formula	system	functional	remark	result
the reaction SiHI* → SiH* + I* on Ni-terminated δ-Ni2Si(100) (axes b < a < c)	-	RPBE//rev-vdW-DF2	-	activation barrier from the adsorbed reactant 0.41 eV
the reaction N2H4* → NH2NH* + H* on Ir(111) precovered with 7.8 F per nm²	1.03 nm² cell	r2SCAN+rVV10//rev-vdW-DF2	the same calculation in rev-vdW-DF2 missed its lab check on clean surfaces' barriers; the barrier may be too high, as the path starts above the reactants' lowest state	activation barrier from the adsorbed reactant 1.83 eV; reverse activation barrier from the separately adsorbed products 1.21 eV; energy of the transition state less that on the clean surface, both relative to the gas -1.12 eV
reaction Sc(N(CH3)2)2* → Sc(CH3NCH2)(N(CH3)2)* + H* on Al/Sc-terminated Al3Sc(111)	-	r2SCAN+rVV10//rev-vdW-DF2	the same calculation in rev-vdW-DF2 missed its lab check	activation barrier from the adsorbed reactant 0.89 eV
reaction Ti(N(CH3)2)* → Ti* + N(CH3)2* on Si-terminated C54-TiSi2(111)	-	r2SCAN+rVV10//rev-vdW-DF2	the same calculation in rev-vdW-DF2 missed its lab check; the saddle has no imaginary mode on a rigid slab; the surface itself rearranges	activation barrier from the adsorbed reactant 1.27 eV
reaction CHCHCHC* → CHCHC* + CH* on Ru/Si-terminated CsCl-type RuSi(110)	-	RPBE//rev-vdW-DF2	-	activation barrier from the adsorbed reactant 1.57 eV
SiH2Br2(a) → SiH2Br(a) + Br(a) on the Si-terminated (110) face of Mo3Si	-	optB88-vdW//rev-vdW-DF2	the same calculation in rev-vdW-DF2 missed its lab check; it probably has a faster way to split	activation barrier from the adsorbed reactant 0.24 eV; energy of the transition state relative to the gas-phase reactant -1.32 eV
reaction Mo((CH3)3CN)2(N(CH3)2)2* → Mo(CH3C(CH2)(CH3)N)((CH3)3CN)(N(CH3)2)2* + H* on Mo(110) precovered with 3.4 C2H5 per nm²	1.75 nm² cell	r2SCAN+rVV10//rev-vdW-DF2	the same calculation in rev-vdW-DF2 missed its lab check on clean surfaces' barriers; the layer rearranges into a higher form than its reference, and a lower one may exist	activation barrier from the adsorbed reactant 0.75 eV; energy of the transition state relative to the gas-phase reactant -2.10 eV; energy of the transition state less that on the clean surface, both relative to the gas 2.38 eV
reaction IrCl(CO)2(a) → Ir(CO)2(a) + Cl(a) on IrSi(011), Si termination, b < a < c axis convention	-	optB88-vdW//rev-vdW-DF2	the same calculation in rev-vdW-DF2 missed its lab check	activation barrier from the adsorbed reactant 0.63 eV